HSE06+D3 run on AsP₅ (Cm, monoclinic), atomically thin sheet, 2 layers finished: calculated smallest direct gap = 1.279 eV
DFT (r2SCAN) run on ordered In₀.₅Ga₁.₅NSb (Cm, monoclinic), (010) facet, 5.7 Å film finished: calculated smallest direct gap = 0.942 eV
r2SCAN+D3(BJ) run on Bi₂Te₃ (R3m, rhombohedral), atomically thin sheet, 3 layers finished: calculated smallest direct gap = 0.745 eV [lab value: bulk Bi2Te3 (R-3m): smallest direct gap 0.18 eV]
DFT-LDA run on BiOS (I4/mmm, tetragonal), (100) facet, 7.8 Å film finished: calculated smallest direct gap = 0.751 eV